Lithium impurity atoms dissolved in dinickel silicide (space group Pnma) (Δμi ≤ 0 and vacancy E_f ≥ 0 as the only bounds on the rich limits, no limits from other compounds) was studied in RPBE on r²SCAN geometries (remark: the same calculation in r2SCAN missed its lab check), where its activation energy for Ni-vacancy-mediated diffusion at equilibrium under Ni-rich conditions, referenced to the most stable site equals 3.34 eV and its Si-rich equilibrium activation enthalpy of diffusion via V_Ni, with its most stable site as the zero of energy equals 1.47 eV.